Computed values

With DFT (r2SCAN), we obtain for Ba₃Mg₂Cu₂Bi₄ [P-3m1] (remark: without LO-TO splitting) a highest phonon wavenumber at q = 0 (without LO–TO splitting) of 239 cm-1.

With DFT (r2SCAN), we obtain for BeCd3SeTe3 [P3m1] (remark: without LO-TO splitting) a highest phonon wavenumber at q = 0 (without LO–TO splitting) of 452 cm-1.

Calculations on RbLiCdSe₂ [I-4m2] with PET-MAD-S 1.6+D3(BJ) (machine-learned potential) (remark: without LO-TO splitting) yield a highest phonon wavenumber at q = 0 (without LO–TO splitting) of 310 cm-1.

Calculations on Ti₆AgSn [P-6m2] with PET-OMat-S (machine-learned potential) (remark: without LO-TO splitting) yield a highest phonon wavenumber at q = 0 (without LO–TO splitting) of 258 cm-1.

With DFT (PBEsol), we obtain for W2N [P63/mmc] (+1.6% biaxial strain in the (0001) plane, other dimensions held) (remark: without LO-TO splitting) a highest phonon wavenumber at q = 0 (without LO–TO splitting) of 546 cm-1.

With Stillinger-Weber (force field), we obtain for Cd₄Zn₂SeS₃Te₂ [C2] (biaxial ε_∥ = -3%, (001) plane) (remark: without LO-TO splitting) a highest phonon wavenumber at q = 0 (without LO–TO splitting) of 423 cm-1.

With DFT (PBEsol), we obtain for rhombohedral germanium telluride (under 1.5 GPa pressure) (remark: without LO-TO splitting) a highest phonon wavenumber at q = 0 (without LO–TO splitting) of 113 cm-1. In the lab, GeTe (rhombohedral, R3m) at ambient pressure shows a highest zone-centre phonon of 122 cm⁻¹ (A1 mode, Raman).

Calculations on Fr₂AsCl₅ [I4mm] (biaxial ε_∥ = +0.75%, (001) plane) with DFT (PBEsol) (remark: without LO-TO splitting) yield a highest phonon wavenumber at q = 0 (without LO–TO splitting) of 360 cm-1.

With DFT (PBEsol), we obtain for Y6InBiO2 [Fm-3m] (+1% uniaxial strain along [110], other dimensions held) (remark: without LO-TO splitting) a highest phonon wavenumber at q = 0 (without LO–TO splitting) of 376 cm-1.

Calculations on Zr2C [R-3m] with PET-OMAD-S (machine-learned potential) (remark: without LO-TO splitting) yield a highest phonon wavenumber at q = 0 (without LO–TO splitting) of 582 cm-1.

With PET-MAD-S 1.6 (machine-learned potential), we obtain for SrInO₆I [P312] (lattice parameters set to RaInO₆I values) (remark: without LO-TO splitting) a highest phonon wavenumber at q = 0 (without LO–TO splitting) of 643 cm-1.

With r2SCAN+D3(BJ), we obtain for Ba₂SnS₄ [Ama2] (remark: without LO-TO splitting) a highest phonon wavenumber at q = 0 (without LO–TO splitting) of 351 cm-1.

With DFT (PBEsol), we obtain for WAs₂ (tungsten diarsenide) [P-6m2] (remark: without LO-TO splitting) a highest phonon wavenumber at q = 0 (without LO–TO splitting) of 321 cm-1.

With MACE-MPA-0 (machine-learned potential), we obtain for Nb₄N₅ [I4/m] (+1.5% uniaxial strain parallel to [100]) (remark: without LO-TO splitting) a highest phonon wavenumber at q = 0 (without LO–TO splitting) of 509 cm-1.

With DFT (r2SCAN), we obtain for Ta₂BeNb₃ [R-3m] (remark: without LO-TO splitting) a highest phonon wavenumber at q = 0 (without LO–TO splitting) of 600 cm-1.

With PET-OMat-S (machine-learned potential), we obtain for SbNO [Cc] (under biaxial strain of +1% in the (001) plane, other dimensions fixed) (remark: without LO-TO splitting) a highest phonon wavenumber at q = 0 (without LO–TO splitting) of 813 cm-1.